Calculated properties

low-density amorphous InGaZnO₄ (5.24 g/cm³), O atom (neighbours Zn at 1.82 Å (which has 3 O), Ga at 1.88 Å (4 O), Zn at 1.90 Å (4 O); 2.99 Å from the defect) at an O vacancy (charge 0; the missing O was bonded to 2 Ga and 1 Zn; nearest metals Ga at 1.6 Å, Ga at 1.7 Å, Zn at 2.6 Å, Ga at 3.3 Å and Zn at 3.5 Å)
functional: HSE06 on r2SCAN geometries
remark: such values missed their lab check; a learned potential made the glass
nuclear quadrupole coupling constant C_Q of ¹⁷O: 5.69 MHz
EFG asymmetry parameter η: 0.34